- C14H16N2O2 [C2/c]: r²SCAN+rVV10 closest H–N contact distance 1.01 Å, closest C–H contact distance 1.08 Å, closest C–O contact distance 1.37 Å, closest C–N contact distance 1.39 Å
- Mn4TaTi [F-43m]: r2SCAN meta-GGA nearest-neighbour Mn–Mn distance 2.43 Å, closest Ta–Mn contact distance 2.85 Å, closest Ti–Mn contact distance 2.85 Å